First-principles data

ReS₄Ta₃Te₄ in Pm, monoclinic; PBE+D3(BJ); average distance from Ta to its 2 nearest neighbors 2.449 Å